First-principles data

ordered HgS₀.₂₅Te₀.₅Se₀.₂₅ (space group #8) / DFT-PBEsol / bulk modulus B: 45 GPa
Ge5Sn3C6 (space group Cm) / DFT-r2SCAN / density of electronic states g(E) within roughly 0.4 eV on either side of the Fermi level: 0.208 states/eV per atom
TiNiGe (space group #62), under biaxial strain of +1.5% in the (001) plane / rev-vdW-DF2 / ΔE vs. the undeformed cell: 4.777 meV/atom / direction-averaged in-plane stress σ_ip (positive for tension): 3.769 GPa
B33 NiTi (space group #63), under biaxial strain of -1% in the (001) plane / MACE-MPA-0 (machine-learned potential) / lowest optical phonon frequency at Γ (imaginary shown as negative): 136.1 cm^-1